## CoFe3PtNi in No. 6
vdW-DF2 results
N(E) within ~0.2 eV of EF: 0.750 states/eV per atom
spin polarization P close to the Fermi level: -51.23 %
max. atomic spin moment ms: 2.726 μB

## In2Sc3BN6 in No. 6
r2SCAN results
remark: doubtful
harmonic average of the effective mass of holes over crystal directions: 0.744 m0

## C20H10N4S2 in P-1, at 3 GPa
PET-OMat-S+D3(BJ) (machine-learned potential) results
remark: without LO-TO splitting
ω_max(Γ): 3187 cm-1

## YGa3 in No. 221
r2SCAN results
crystallographic density Dx: 6.463 g/cm3
average nearest-neighbour interatomic distance: 3.003 Å
unit-cell edge length a: 4.247 Å
mean bond length between the Ga site and its 12 nearest neighbours: 3.003 Å

## Cs2ReCl6 in No. 225
PBEsol results
strong-absorption edge at α = 10 × 10⁴ cm⁻¹: 2.948 eV
reflectance R at λ = 589 nm: 13.17 %
n at 589 nm: 2.139
absorption index k at 589 nm: 0.000
n at 193 nm: 2.225
absorption index k at 193 nm: 0.492

## AgBC4N4 in No. 215
GAM results
median photon energy of the optical transitions: 7.743 eV

## Hg2STe in No. 122
Stillinger-Weber (force field) results
cell volume per atom: 29.1 Å³ per atom

## BaZn2Si in No. 194
PET-MAD-S 1.6 (machine-learned potential) results
bulk modulus K: 49 GPa